Computed values

formula & symmetry & functional & V/N [Å3/atom] \\
\hline
eta-Cu2In & P63/mmc & DFT (PBEsol) & 14.7 \\
orthorhombic Fe$_{2}$PtPd & Pmmm, No. 47 & MACE-MPA-0 (machine-learned potential) & 14.1 \\